Simulation summary

| Compound | System | Theory | Remark | Result |
|---|---|---|---|---|
| amorphous InGaZnO4 | reaction Zn-O + H2S → Zn-SH + H-O of one molecule with one Zn-O bond, at one 1.97 Å bond picked for a low transition state and for a low product, with the attacked Zn bonded to 4 O, and the leaving O to 2 Zn and 2 In at angles of 84°, 113° and 166° to the bond | r2SCAN+rVV10 | barely checked against measurements; a learned potential made the glass; other bonds change too; probably about 0.2 eV too low, to judge by coupled cluster on molecules; the search is unsure in glasses with a metal; the attacked bond doesn't fully break | barrier height ΔE‡ relative to the infinitely separated molecule and glass 1.16 eV |
| SiCO glass without hydrogen (carbon content 9 at.%, represented by Si₄₂C₁₀O₆₄) | reaction Si-C + H2S → Si-SH + H-C of one molecule with one Si-C bond, one representative site: d(Si–C) = 1.89 Å, attacked Si neighbors 2 O + 2 C, leaving C neighbors 4 Si, ∠Si–C–Si = 82°, 112°, 120° from this bond | rev-vdW-DF2 on r2SCAN+rVV10 geometries | barely checked against measurements; the glass is a bond-switching model; probably about 0.2 eV too low, to judge by coupled cluster on molecules | barrier height ΔE‡ relative to the infinitely separated molecule and glass 3.23 eV; ΔE‡ relative to the molecule's lowest minimum beside the bond 3.65 eV |
| amorphous ZrO₂ network | reaction Zr-O + HBr → Zr-Br + H-O of one molecule with one Zr-O bond, one scissile bond of 1.96 Å selected for a low-lying transition state, with 6 O around the target Zr and 2 Zr around the leaving O, whose other bond is at 146° to it | PBE0-D3(BJ) on r2SCAN+rVV10 geometries | barely checked against measurements; a learned potential made the glass; other bonds change too; probably about 0.2 eV too low, to judge by coupled cluster on molecules; the search is unsure in glasses with a metal | barrier height ΔE‡ relative to the infinitely separated molecule and glass 1.12 eV |
| 3C-SiC(001)-2×1:H | reaction NH2(g) + H* → NH3(g) (abstraction by a radical) at a surface Si atom, lateral cell area of 1.52 nm² | RPBE//r2SCAN+rVV10 | r2SCAN+rVV10 missed its lab check on barriers; a higher saddle may lie on the way | energy of the transition state above the separated reactants 0.06 eV; Eb,rev referenced to the adsorbed products 1.25 eV |
| amorphous GeSe₂ network | reaction Ge-Se + H2S → Ge-SH + H-Se of one molecule with one Ge-Se bond, lowest value found among bonds of this type | r2SCAN on r2SCAN+rVV10 geometries | barely checked against measurements; a learned potential made the glass; probably about 0.2 eV too low, to judge by coupled cluster on molecules; the attacked bond doesn't fully break | barrier height ΔE‡ relative to the infinitely separated molecule and glass 0.70 eV |
| non-crystalline SiOCN with 11 atom % H (represented by Si₄₀O₄₀N₁₈C₁₀H₁₄) | reaction Si-O + HCl → Si-Cl + H-O of one molecule with one Si-O bond, avg. over 3 typical bond sites | r2SCAN+rVV10 | barely checked against measurements; the glass is a bond-switching model; probably about 0.2 eV too low, to judge by coupled cluster on molecules; many such bonds gave no path; at some sites the attacked bond doesn't fully break; at some sites a higher saddle may lie on the way | barrier height ΔE‡ relative to the infinitely separated molecule and glass 1.81 eV; ΔE‡ relative to the molecule's lowest minimum beside the bond 1.99 eV |
| β-Si₃N₄(0001) with a mixed termination of 6.0 NH₂ nm⁻² and 6.0 NH nm⁻² | etch step (*N)2(*NH)SiCl + HCl(g) → (*N)(*NH)SiCl2 + *NH (HCl breaking the Si-N back bond (to *N)), 1.50 nm² slab model | rev-vdW-DF2//r2SCAN+rVV10 | r2SCAN+rVV10 missed its lab check on barriers; a higher saddle may lie on the way; the saddle covers only part of the step | ΔETS vs. isolated reactants 1.89 eV; activation barrier in the backward direction from an intermediate 0.12 eV |
| Si₄₀C₄₄H₆₀ model of a-SiC:H at 42 at% H | reaction Si-CH3 + HBr → Si-Br + CH4 of one molecule with one Si-CH3 bond, one scissile bond of 1.88 Å picked for a low-energy TS, attacked Si centre bearing 4 C, departing C bearing 3 H and 1 Si at 106°, 108° and 120° to the scissile bond | PBE0-D3(BJ) on r2SCAN+rVV10 geometries | barely checked against measurements; the glass is a bond-switching model; probably about 0.2 eV too low, to judge by coupled cluster on molecules | barrier height ΔE‡ relative to the infinitely separated molecule and glass 1.16 eV; ΔE‡ relative to the molecule's lowest minimum beside the bond 0.77 eV |
| Si₃₀C₁₀O₅₅H₃₀ supercell representing OSG (SiCOH) with 1 terminal methyl per 3 Si | reaction Si-O + HBr → Si-Br + H-O of one molecule with one Si-O bond, one scissile bond of 1.62 Å selected for a low-lying transition state, with 4 O around the target Si and 2 Si around the leaving O, whose other bond is at 122° to it | rev-vdW-DF2 on r2SCAN+rVV10 geometries | barely checked against measurements; the glass is a bond-switching model; probably about 0.2 eV too low, to judge by coupled cluster on molecules; the attacked bond doesn't fully break | barrier height ΔE‡ relative to the infinitely separated molecule and glass 0.69 eV; ΔE‡ relative to the molecule's lowest minimum beside the bond 1.16 eV |
| amorphous SiO₂ (low density) | reaction Si-O + NH3 → Si-NH2 + H-O of one molecule with one Si-O bond, at one 1.63 Å bond selected for low transition-state and product energies, attacked Si coordinated by 4 O, leaving O by 2 Si, Si–O–Si angle 160° | r2SCAN on r2SCAN+rVV10 geometries | barely checked against measurements; the glass is a bond-switching model; probably about 0.2 eV too low, to judge by coupled cluster on molecules | barrier height ΔE‡ relative to the infinitely separated molecule and glass 0.76 eV; ΔE‡ relative to the molecule's lowest minimum beside the bond 1.41 eV |
| OH-terminated α-Al₂O₃(0001) with a bridging-OH coverage of 15.3 per nm² | reaction O-AlMe(OiPr)* + O3 → O-AlMe(OCMe2-OOOH)* (oxidant's insertion; following O-H* + AlMe2(OiPr) → O-AlMe(OiPr)* + CH4; the grafted Al is bonded to one O and one OH of the surface), lateral cell area of 1.37 nm² | r2SCAN+rVV10 | not checked against measurements; a barrierless path may exist; a higher saddle may lie on the way; a lower path may exist; a spin crossing wasn't calculated; one determinant describes ozone poorly | energy of the transition state above the separated reactants -0.49 eV; backward reaction barrier 2.11 eV |
| amorphous Ta₂O₅ network | reaction Ta-O + H2S → Ta-SH + H-O of one molecule with one Ta-O bond, one scissile bond of 1.84 Å selected for a low-lying transition state, with 6 O around the target Ta and 2 Ta around the leaving O, whose other bond is at 141° to it | rev-vdW-DF2 on r2SCAN+rVV10 geometries | barely checked against measurements; a learned potential made the glass; other bonds change too; probably about 0.2 eV too low, to judge by coupled cluster on molecules; the search is unsure in glasses with a metal; the attacked bond doesn't fully break; a higher saddle may lie on the way | barrier height ΔE‡ relative to the infinitely separated molecule and glass 0.87 eV |